{"compound": "ZnMn3Cr8S16", "space_group": "R3m", "method": "HSE06", "calculated band gap [eV]": 2.13}
{"compound": "ordered Hf0.5Zr0.5O2", "space_group": "P-1", "method": "HSE06", "calculated band gap [eV]": 5.38}